Formula; Symmetry; Case; Functional; Result
ZnHg2S3(1 1 0) surface; Cmc21, orthorhombic; -; r2SCAN meta-GGA; surface energy 0.28 J/m2
Sb4SiSe4; P-3m1, trigonal; -; r2SCAN+D4, with independent particles; "film's extinction coefficient k at 193 nm 1.62; film's refractive index n at 193 nm 0.90"
La2HfO5; Pnma; -; HSE06 hybrid DFT; volume 16.3 Å³/atom
Pd3Ge4; R-3m; (10-11) surface; r2SCAN+rVV10; surface energy 1.02 J/m2